DFT results

PBEsol run on Cd₄S₃Se (I4/mmm) finished: energy of formation = -0.53 eV per atom
r2SCAN+D3(BJ) run on SnPtS3Te (P3m1) finished: lowest optical phonon at the zone centre (negative if imaginary) = 27.90 cm⁻¹
LDA run on SbSO (I4/mmm), [110] axis strained uniaxially by -2% finished: density of states within about 0.2 eV of the Fermi level = 0.095 states/eV per atom
HSE06 run on TaNb2N3 (P-62c) finished: volume = 11.2 Å³ per atom
HSE06 run on NbPt3 (Pm-3m) finished: density of states within about 0.2 eV of the Fermi level = 0.937 states/eV per atom, mean Fermi velocity = 4.249 10⁵ m/s
PBEsol run on Fe₂TlNaS₄ (C2) finished: elastic Debye temperature = 177.3 K
r2SCAN+D3(BJ)-ATM run on orthorhombic LaYO3 (Pnma), at 9 GPa finished: static permittivity = 30.7 [observed: LaYO3 (Pnma): static permittivity = 29 (film, La2O3 and Y2O3 combined 1:1)]
vdW-DF3-opt1 run on W₂TaGe₆ (C222) finished: density of states within about 0.2 eV of the Fermi level = 0.378 states/eV per atom
TM run on Ni₂CaSiAs (I4mm) finished: density of states within about 0.2 eV of the Fermi level = 0.644 states/eV per atom
AM05 run on GaZr₄O₂S (P-6m2) finished: calculated band gap = 0.00 eV
HSE06 run on TiZrB₄ (P6/mmm), (2,2) superlattice finished: calculated band gap = 0.00 eV
PBEsol run on EuGe2-type barium disilicide, uniaxial [11-20] strain of -2.4%, laterally clamped finished: density of states within about 0.2 eV of the Fermi level = 0.358 states/eV per atom, mean Fermi velocity = 5.953 10⁵ m/s, Drude plasma energy (mean over directions) = 4.075 eV, resistivity times mean free path, ρλ (mean over directions) = 20.55 10⁻¹⁶ Ω m², energy relative to the unstrained cell = 5.905 meV/atom, uniaxial stress, positive in tension = -3.289 GPa
r²SCAN run on Cd₂SrBaF₈ (Cm) finished: mean electron mass = 0.60 electron masses
HSE06 run on ScZrRuCo (P4mm), -1.2% biaxial strain in the (100) plane finished: lowest optical phonon at the zone centre (negative if imaginary) = 129.4 cm⁻¹
r²SCAN run on YScCu2Te4 (P2/m) (remark: without LO-TO splitting) finished: top optical phonon = 221 cm⁻¹
HSE06 run on BiInBa₂O₆ (R-3) finished: calculated band gap = 1.49 eV
AM05 run on Zn₂MgBeS₄ (P-42m), -0.5% (100) biaxial strain finished: calculated band gap = 2.91 eV
r²SCAN run on TaAgAl (Imma) finished: volume = 16.3 Å³ per atom
rSCAN run on Sr2Cu2Zn (Immm) finished: density of states within about 0.2 eV of the Fermi level = 0.479 states/eV per atom
r²SCAN run on Zn4SSe3 (Cm) finished: volume = 21.9 Å³ per atom
PBEsol run on W₅Mo (C2/m) finished: lowest optical phonon at the zone centre (negative if imaginary) = 127.2 cm⁻¹
SG4 run on BaAsF (Cmcm), +2% biaxial strain in the (001) plane, other dimensions held finished: energy relative to the unstrained cell = 5.368 meV/atom, mean in-plane stress, positive in tension = 2.019 GPa
HSE06 run on AlTa₈ (I4/mmm), +1% biaxial (001) strain at constant perpendicular cell length finished: density of states within about 0.2 eV of the Fermi level = 0.755 states/eV per atom, energy relative to the unstrained cell = 4.694 meV/atom, mean in-plane stress, positive in tension = 3.939 GPa
HSE06 run on InCuCl₄ (I-4) (remark: doubtful: it relaxed to a cell whose proportions differ from the given one's by over 8%; without LO-TO splitting) finished: top optical phonon = 315 cm⁻¹
GW (G₀W₀@r2SCAN) run on Sr2OsH6 (Fm-3m) finished: calculated band gap = 4.06 eV
revTPSS run on CrB-type tantalum monoboride, applied [100]–[010] shear of +3% finished: density of states within about 0.2 eV of the Fermi level = 0.210 states/eV per atom, mean Fermi velocity = 6.597 10⁵ m/s
PET-OMat-S (machine-learned potential) run on La₂Ca₃ (R-3m) finished: elastic constant C44 = 7.20 GPa, Poisson's ratio (Hill average) = 0.303, longitudinal speed of sound in a polycrystal = 3.137 km/s, transverse speed of sound in a polycrystal = 1.667 km/s, elastic Debye temperature = 161.9 K
SOGGA run on Pt₆MoZn (P4/mmm) finished: volume = 14.6 Å³ per atom
PBEsol run on Al₅Rh₄Ni (P4/m) finished: volume = 12.9 Å³ per atom
PBEsol run on Ga₂NAs (P3m1), +1% (11-20) biaxial strain finished: calculated band gap = 0.00 eV
r²SCAN run on monoclinic cobalt diarsenide finished: elastic Debye temperature = 492.0 K
WC run on InGeGaTe₃ (Fmm2) finished: density of states within about 0.4 eV of the Fermi level = 0.369 states/eV per atom